First-principles data

Formula  Symmetry  System  Functional  Result
B4P2AsSb  Amm2, #38  under an applied pressure of 2.5 GPa  HSE12  calculated band gap E_g 1.5 eV
silver tin chloride AgSnCl3  P1, #1  -  GGA-PBEsol  mean atomic volume 30 Å³ per atom